Q: What does r2SCAN give for molybdenum in an interstitial position in 4H-SiC (P63mc) (4H, neutral charge state)?
A: The distance from Mo to each of its 4th through 6th closest Si neighbors is 2.48 Å and the radial spring constant between molybdenum and the 4th to 6th closest silicon atoms is 4.0 eV/Å².